DFT results

At the optB88-vdW//rev-vdW-DF2 level, deposition of solid Mo from gaseous MoBr4 and CH3CH2OH by MoBr4 + 2 CH3CH2OH → Mo + 2 CH3CHO + 4 HBr, with all other species gaseous (remark: this method missed its lab check, putting depositions too far uphill) shows an electronic contribution to the reaction energy of 2.85 eV, a ΔG_rxn (200 °C, each gas at 1 bar) of 0.38 eV, a ΔG_rxn (300 °C, each gas at 1 bar) of -0.02 eV and a ΔG_rxn (400 °C, each gas at 1 bar) of -0.41 eV.

According to r²SCAN+rVV10//rev-vdW-DF2, the reaction Ru(acac)2(CO)2(g) + 6 (CH3)2NNH2(g) → Ru(s) + 6 CH3NCH2(g) + 6 HCN(g) + 6 CO(g) + 13 H2(g) (acac: acetylacetonate) (remark: this method missed its lab check, putting depositions too far uphill) has an electronic contribution to the reaction energy of 22.17 eV, a ΔG_rxn (200 °C, each gas at 1 bar) of 1.59 eV, a ΔG_rxn (300 °C, each gas at 1 bar) of -1.87 eV and a ΔG_rxn (400 °C, each gas at 1 bar) of -5.36 eV.